* Ni/Si-terminated NiSi(111) with adsorbed CH₃CH(CH₃)NCHCHNC(CH₂)CH₃: optB88-vdW//rev-vdW-DF2 (remark: the same calculation in rev-vdW-DF2 missed its lab check on binding energies) adsorption Gibbs free energy ΔG_ads(T, p) at T = 200 °C and p = 10 Pa, harmonic approximation -2.57 eV, adsorption Gibbs free energy ΔG_ads(T, p) at T = 300 °C and p = 10 Pa, harmonic approximation -2.22 eV, adsorption Gibbs free energy ΔG_ads(T, p) at T = 400 °C and p = 10 Pa, harmonic approximation -1.87 eV
* CH₃I(ads) → CH₃(ads) + I(ads) on the W(110) surface: rev-vdW-DF2 C–I distance in the transition state, breaking bond 2.64 Å, magnitude of the TS imaginary frequency with the slab atoms held fixed 202 cm⁻¹, net Bader charge of the adsorbate at the transition state -0.33 e, zero-point vibrational energy correction to the forward reaction barrier -0.06 eV
* clean Ru(0001), band of the bend of CH bonded to two C and Ru (mixed with the C-C stretch of CH bonded to two C and Ru; the 2nd highest in wavenumber of 7 such; one mode per cell) at the reacting site after the step aniline → NHPh* + H* (aniline dissociates at a bond to H), in-plane cell area of 1.0 nm²: r2SCAN+rVV10 (remark: the product may have lower forms) fraction of the band's vibrational character from the assigned motion 61 %
* zinc blende AlN with B on 8.33% of the cation sites, stress-free, one quasi-random Al44B4N48 cell: PBEsol (remark: not checked against measurements) energy above the wurtzite phase 41.6 meV per formula unit